{"formula": "C49 titanium disilicide", "sg": "Cmcm", "case": "+4.5% uniaxial strain along [001]", "xc": "PET-OMat-S (machine-learned potential)", "remark": "without LO-TO splitting", "highest phonon wavenumber at q = 0 (without LO–TO splitting) [1/cm]": 414}
{"formula": "WAlO4", "sg": "Cmmm", "xc": "DFT-r2SCAN", "remark": "without LO-TO splitting", "highest phonon wavenumber at q = 0 (without LO–TO splitting) [1/cm]": 890}